BaIn2O4 (Pnma), (100) surface
functional: r2SCAN meta-GGA
surface energy γ: 0.9 J m⁻²

orthorhombic Hf1 N1 O1 Rb1 (Pbca)
functional: r2SCAN+rVV10
mean atomic volume: 20 Å³/atom

alpha-PbO2-type stannic oxide
functional: a learned potential, on slabs that it relaxed and DFT didn't
⟨γ⟩_Wulff (MLIP-relaxed slabs, not DFT-relaxed): 1.78 J m⁻²
area fraction of the dominant facet family in the Wulff shape (MLIP-relaxed slabs, no DFT relaxation): 43 %
flatness of the equilibrium crystal shape from slabs relaxed with a machine-learning potential rather than DFT: 1.07
equilibrium crystal shape (ECS) elongation from MLFF-relaxed slabs without DFT relaxation: 1.05
Wulff shape sphericity (MLIP-relaxed slabs, no DFT relaxation): 0.95

tetragonal LiNiVO₄ (lithium nickel vanadate) (P4₁22)
functional: r2SCAN+U
mean atomic volume: 10 Å³/atom

monoclinic Ge2 K1 Li1 S6 Y2 (P2₁/m)
functional: r2SCAN+rVV10
incompressibility: 33 GPa

orthorhombic In1 Ir2 La1 N1 (Cmcm)
functional: r2SCAN meta-GGA
formation energy per atom: -0.5 eV per atom

tetragonal F16 Nb6 O1 Sr2 (I4/m)
functional: r2SCAN meta-GGA
crystal density: 4.75 g/cm³
E_compound − E_competing phases: 93 meV per atom
cohesive energy: 5.50 eV per atom

LuY2PtC (Cmcm)
functional: r2SCAN meta-GGA
crystal density: 8.80 g/cm³
cohesive energy: 5.93 eV per atom
N(E_F): 0.692 per eV per atom

orthorhombic Sn1 Sr2 (Pnma)
functional: r2SCAN+rVV10
crystal density: 4.32 g/cm³
E_compound − E_competing phases: -68 meV per atom
cohesive energy: 3.20 eV per atom
measured: density 4.29 g/cm³ (NiSiTi type, X-ray diffraction)

orthorhombic Cu7 Se4 (Pnma)
functional: r2SCAN meta-GGA
net spin moment: 0.0 Bohr magnetons per atom

rhombohedral C2 N7 Ta9 (R3̄m)
functional: r2SCAN meta-GGA
incompressibility: 352 GPa

As2TeSe2 (C2/m), (401) surface
functional: r2SCAN+rVV10
surface energy γ: 0.2 J m⁻²